the tetragonal Co$_{2}$NiY$_{3}$(110) surface [P4/mmm] (7.0 Å thick film) was studied in HSE06, where its calculated VBM–CBM gap equals 0.0 eV.
In experiments on bulk ZrSi (phase not stated), the band gap is 0 eV (metallic, no gap). Within r2SCAN+D3(BJ)-ATM, the CrB-type zirconium monosilicide(100) surface (9.3 Å thick film) is found to have a calculated VBM–CBM gap of 0.0 eV.
monoclinic Ge$_{2}$Si$_{2}$Y$_{3}$ [C2/m] was studied in HSEsol, where its calculated VBM–CBM gap equals 0.0 eV.
Within HSE06, the (10-10) surface of Zr3Ti3SiAs2 [P-62m] (12.0 Å film) is found to have a calculated VBM–CBM gap of 0.0 eV.